DFT-PBEsol run on Zr12AlGaO2 in R-3, +1.5% biaxial strain in the (0001) plane finished: electronic DOS in a window of about ±0.4 eV centered on the Fermi energy = 0.904 states/eV per atom, E_strain = 4.786 meV per atom, average in-plane normal stress (+ tensile, − compressive) = 2.781 GPa
DFT (r2SCAN) run on Mn1 Mo1 Nb6 in Cmmm finished: electronic DOS in a window of about ±0.4 eV centered on the Fermi energy = 0.866 states/eV per atom, energy relative to the ordered I4/mmm structure = -3.529 meV per atom
DFT (r2SCAN) run on Ca4PtAg in C2/c finished: electronic DOS in a window of about ±0.4 eV centered on the Fermi energy = 0.597 states/eV per atom
hybrid DFT (HSE06) run on As1 Bi1 P4 Sc6 in C2/m finished: electronic DOS in a window of about ±0.4 eV centered on the Fermi energy = 0.105 states/eV per atom
DFT-PBEsol run on Mg1 Pt9 Zr2 in P4/mmm, +2% (110) biaxial strain finished: electronic DOS in a window of about ±0.4 eV centered on the Fermi energy = 0.545 states/eV per atom, E_strain = 15.87 meV per atom, average in-plane normal stress (+ tensile, − compressive) = 7.927 GPa
hybrid DFT (HSE06) run on VMnSe5 in P21/m, on the lattice of NbMnSe5 finished: electronic DOS in a window of about ±0.4 eV centered on the Fermi energy = 0.181 states/eV per atom, spin polarization near EF = 88.01 %, largest on-site spin moment = 3.781 μB
BEEF-vdW run on Au4 La3 Pb4 Y1 in C2/m, in the La3YAu4Ge4 lattice finished: electronic DOS in a window of about ±0.4 eV centered on the Fermi energy = 0.513 states/eV per atom
rMS-RPBEl run on Co3 Ga2 Nb4 Ni3 in Pm finished: electronic DOS in a window of about ±0.4 eV centered on the Fermi energy = 1.109 states/eV per atom